crystal & symmetry & case & functional & remark & specific surface energy [J/m²] \\
\hline
InGa2Al2P5 (indium gallium aluminum phosphide) & #119 & (100) slab, 7.8 Å film & PBEsol & - & 0.86 \\
SrCaCr2O8 (strontium calcium chromium oxide) & #119 & (100) slab, 11.1 Å film & r²SCAN+rVV10 & - & 0.45 \\
RbTl2F7 (rubidium thallium fluoride) & #65 & (100) slab, 3.4 Å film & HSE06 & - & 0.34 \\
Mg3La2Pd2 & C2/m & (100) surface, 14.4 Å film & mBEEF & doubtful: it includes the strain energy of another functional's geometry & 0.97 \\
Ba2Ir2BGe2 & #12 & (010) slab, 6.4 Å film & PBEsol & - & 1.15 \\
Zr2Ag4Zn3 intermetallic & #69 & (001) slab, 20.1 Å film & HSE06 & doubtful: it includes the strain energy of another functional's geometry & 1.21 \\
TaNi4Ga & C2/m & (010) surface, 11.7 Å film & vdW-DF2 & doubtful: it includes the strain energy of another functional's geometry & 1.72 \\
Pd2Au2AgCu2 intermetallic & #12 & (001) slab, 11.8 Å film & HSEsol & doubtful: it includes the strain energy of another functional's geometry & 1.50 \\